Calculations on a Hf atom (in C16H41HfN4; bonded to 4 N, and to O of the surface) of reacted Hf(NEt2)4 (turned into C16H41HfN4 (with H from the slab, on O)) on amorphous SiO2 with 4.1 OH per nm² (coverage 0.34 per nm²) with HSE06 ΔSCF on r2SCAN+rVV10 geometries (remark: its lab check passed, but had no case like this; one small patch, and a learned potential made the glass; the surface is metastable, as it has a lower form; its calibration, in a metal, may not carry over; other products may be lower; less sure for a transition metal in a compound) yield a core-level Hf 4f7/2 binding energy (from the vacuum level of the adsorbate-free surface, calibrated to one measured line) of 20.63 eV.

With LC-ωPBE-D3(BJ)/SMD//B3LYP-D4, we obtain for the reaction Si(OH)3-OGa(OH)2(H2O) + HF + H3O⁺ (aqueous Si–O cleavage, Ga silicate cluster model) (3 further explicit waters, etchant at 1 mol/L, its parts already together, associative path) (remark: this method missed its lab check; the metal has fewer neighbors than in many solids, so may react far more easily than its film; the metal may hold too few waters; forms with a further bridge, which can be much lower, were left out) a Gibbs energy barrier at 25 °C (largest rise from the reactants or any minimum reached first) of 55.5 kJ/mol and a log10 of the Eyring rate per bond in s⁻¹ (25 °C, 1 mol/L of preassociated etchant) of 3.1.

Calculations on C on N's site next to Si on Al's site in wurtzite AlN (P63mc) (in its lowest form at each charge) with DFT-HSE06 (remark: the pair may not be bound; a charge isn't stable at this strain; not checked against measurements) yield a transition level above the valence band top at +2% biaxial strain in the (001) plane (+2/+1) of -0.080 eV.

Calculations on ZnCl2 adsorbed on Ru(0001) with r2SCAN+rVV10//rev-vdW-DF2 (remark: the same calculation in rev-vdW-DF2 missed its lab check; some starts fell apart, so it may be short-lived) yield an adsorption energy (negative if bound) of -2.26 eV and a formation energy (against Zn(s), HCl(g) and H2(g)) of -2.99 eV.

With DFT (LDA), we obtain for a parallel bilayer of MoSe2 sliding from AbA BcB to AbA CaC stacking (sites lettered from the bottom, anions in capitals) (remark: not checked against measurements; the LDA lacks long-range dispersion) an interlayer binding energy of 13.07 meV/Å².

With r2SCAN+rVV10, we obtain for a substrate-free Hf0.5Zr0.5O2 film with a thickness of 3 cation layers, cut parallel to the (111) plane of the polar Pca21 crystal (polar axis c, Hf and Zr in alternate planes, with 4 H2O taken up on each face per 45 Å² cell) (remark: not checked against measurements) a mean bond length of O bound to 3 cations (at the polarization's negative face) of 2.11 Å, a mean Bader charge of O bound to 3 cations (at the polarization's negative face) of -1.31 e, a mean bond length of O bound to 4 cations (at the polarization's negative face) of 2.18 Å, a mean Bader charge of O bound to 4 cations (at the polarization's negative face) of -1.34 e, a mean bond length of OH bound to 1 cation (at the polarization's negative face) of 2.09 Å and a mean Bader charge of OH bound to 1 cation (at the polarization's negative face) of -0.67 e.

Calculations on Ni2Hf3Si3 (Cmcm) (r2SCAN structure, axes a < b < c) with r2SCAN + Boltzmann transport with a constant mean free path (remark: this method missed its lab check) yield an apparent carrier density from the size of the mean Hall coefficient at 295 K of 2.60 ×10²² cm⁻³ and a Hall mobility at 295 K per nm of mean free path of 1.30 cm²/(V s).

Calculations on the aqueous cleavage of the Si-Si bond of SiH2(OH)-SiH2BH3⁻ (a cluster model of boron-doped silicon) by OH⁻ (3 further explicit waters, etchant at 1 mol/L, an alternative to the lowest path found, associative path) with PBE0-D3(BJ)/SMD//B3LYP-D4 (remark: this method missed its lab check; continuum solvation is poor at so high a charge) yield a Gibbs energy barrier at 25 °C (largest rise from the reactants or any minimum reached first) of 95.1 kJ/mol.

With r2SCAN+rVV10, we obtain for SiHCl3 adsorbed on β-Si3N4(0001) with 6.0 NH2 and 6.0 NH per nm² (coverage 0.67 per nm², intact) (remark: not checked against measurements) an adsorption energy (negative if bound) of -0.63 eV.

With rev-vdW-DF2, we obtain for the reaction MoH2Cp2(g) + 4/3 (CH3)2NNH2(g) → Mo(s) + 2 cyclo[CH2CH2CH2CHCH](g) + 4/3 CH3NCH2(g) + 2/3 N2(g) (remark: this method missed its lab check, putting depositions too far uphill) an electronic reaction energy of -1.43 eV, a reaction free energy with each gas at 1 bar (200 °C) of -2.82 eV, a reaction free energy with each gas at 1 bar (300 °C) of -3.10 eV and a reaction free energy with each gas at 1 bar (400 °C) of -3.39 eV.

With LAK, we obtain for AlAg2Li (Fm-3m) (r2SCAN structure) a product ρλ of resistivity and mean free path (constant mean free path) of 8.74 ×10⁻¹⁶ Ω m².

With r2SCAN+rVV10, we obtain for HCl/GaN(10-10)-(NH2,H) with one NH2 on every top Ga and one H on every top N (coverage 1.01 per nm², intact) (remark: at best metastable, as a reacted form is lower in r2SCAN+rVV10) a deformation energy of the surface of 0.01 eV, a deformation energy of the adsorbate of 0.00 eV, an interaction energy of the deformed adsorbate and surface of -0.22 eV, a nonlocal dispersion term of the adsorption energy of -0.11 eV, a zero-point energy change on adsorption of 0.04 eV and a highest harmonic wavenumber of the adsorbate of 2910 cm-1.